Calculated properties

Task: estimate the RPBE result for Cr-doped Co(0001) with 0.25 ML Cr substituted in the surface layer (remark: the added element's arrangement is assumed).
Answer: ε<sub>d</sub> − E<sub>F</sub> of surface-layer Co -1.42 eV and ε<sub>d</sub> − E<sub>F</sub> of surface-layer Cr -0.15 eV